Calculated properties

tetragonal Al2 Cu9 La1 in I41/amd by r2SCAN -> La-5d N(E_F) per eV per La atom 1.33, La-4f N(E_F) per eV per La atom 0.10, Cu-3d N(E_F) per eV per Cu atom 0.13, Al-3p N(E_F) per eV per Al atom 0.74
trigonal Ga2 In1 La1 Pd2 in P-3m1 by r2SCAN -> La-5d N(E_F) per eV per La atom 1.08, La-4f N(E_F) per eV per La atom 0.10, Pd-4d N(E_F) per eV per Pd atom 0.28, In-5s N(E_F) per eV per In atom 0.029, In-5p N(E_F) per eV per In atom 0.45, Ga-4s N(E_F) per eV per Ga atom 0.038
Cu3AsSe4 in I-42m by r2SCAN -> Cu-3d N(E_F) per eV per Cu atom 0.19, As-4s N(E_F) per eV per As atom 0.11, As-4p N(E_F) per eV per As atom 0.027, Se-4p N(E_F) per eV per Se atom 0.27
tetragonal La1 Pd1 Pt2 in P4/mmm by r2SCAN -> La-5d N(E_F) per eV per La atom 0.26, La-4f N(E_F) per eV per La atom 0.022, Pd-4d N(E_F) per eV per Pd atom 0.090, Pt-5d N(E_F) per eV per Pt atom 0.24
Y4ZnGa3 in Imm2 by r2SCAN -> Y-4d N(E_F) per eV per Y atom 0.81, Zn-3d N(E_F) per eV per Zn atom 0.015, Ga-4s N(E_F) per eV per Ga atom 0.009, Ga-4p N(E_F) per eV per Ga atom 0.31
hexagonal Bi2 Ir1 Sr6 in P-62m by r2SCAN+rVV10 -> Sr-4d N(E_F) per eV per Sr atom 0.25, Ir-5d N(E_F) per eV per Ir atom 0.076, Bi-6s N(E_F) per eV per Bi atom 0.010, Bi-6p N(E_F) per eV per Bi atom 0.085
BaSrCuGe2Si in Fmmm by r2SCAN -> Ba-5d N(E_F) per eV per Ba atom 0.26, Sr-4d N(E_F) per eV per Sr atom 0.12, Cu-3d N(E_F) per eV per Cu atom 0.026, Ge-4s N(E_F) per eV per Ge atom 0.005, Ge-4p N(E_F) per eV per Ge atom 0.14, Si-3p N(E_F) per eV per Si atom 0.12
hexagonal As1 Au2 Ba2 Sn1 in P-6m2 by r2SCAN -> Ba-5d N(E_F) per eV per Ba atom 0.27, Au-5d N(E_F) per eV per Au atom 0.10, Sn-5s N(E_F) per eV per Sn atom 0.023, Sn-5p N(E_F) per eV per Sn atom 1.20, As-4s N(E_F) per eV per As atom 0.006, As-4p N(E_F) per eV per As atom 0.16
monoclinic Ir2 Mg2 Sn1 in C2/c by r2SCAN -> Ir-5d N(E_F) per eV per Ir atom 0.29, Sn-5s N(E_F) per eV per Sn atom 0.013, Sn-5p N(E_F) per eV per Sn atom 0.18
rhombohedral As12 Co3 Ni1 in R-3 by r2SCAN -> Co-3d N(E_F) per eV per Co atom 0.53, Ni-3d N(E_F) per eV per Ni atom 0.71, As-4s N(E_F) per eV per As atom 0.051, As-4p N(E_F) per eV per As atom 0.14
trigonal Ag2 Cs3 F9 Hg1 in P-3m1 by r2SCAN -> Ag-4d N(E_F) per eV per Ag atom 0.31, Hg-5d N(E_F) per eV per Hg atom 0.044, F-2p N(E_F) per eV per F atom 0.056
Ni2AuGa2 in P4/mbm by r2SCAN -> Ni-3d N(E_F) per eV per Ni atom 0.53, Au-5d N(E_F) per eV per Au atom 0.12, Ga-4s N(E_F) per eV per Ga atom 0.034, Ga-4p N(E_F) per eV per Ga atom 0.27
monoclinic As3 Bi2 Te1 Y6 in C2/m by r2SCAN+rVV10 -> Te-5p N(E_F) per eV per Te atom 0.051
BaPd3Au2 in P6/mmm by r2SCAN -> Ba-5d N(E_F) per eV per Ba atom 0.11, Pd-4d N(E_F) per eV per Pd atom 0.69, Au-5d N(E_F) per eV per Au atom 0.17
LaCuAsP in Imm2 by r2SCAN -> La-5d N(E_F) per eV per La atom 0.26, La-4f N(E_F) per eV per La atom 0.066, Cu-3d N(E_F) per eV per Cu atom 0.071, As-4s N(E_F) per eV per As atom 0.009, As-4p N(E_F) per eV per As atom 0.19, P-3p N(E_F) per eV per P atom 0.15
cubic Cu1 O3 Ru1 in Im-3 by r2SCAN+U -> Cu-3d N(E_F) per eV per Cu atom 0.038, Ru-4d N(E_F) per eV per Ru atom 0.83, O-2p N(E_F) per eV per O atom 0.12